Formula	Space group	Case	Theory	Largest spin moment on one atom [μB]
Mg2MoInO6	R3	-1% biaxial strain in the (0001) plane	CAM-B3LYP	0.888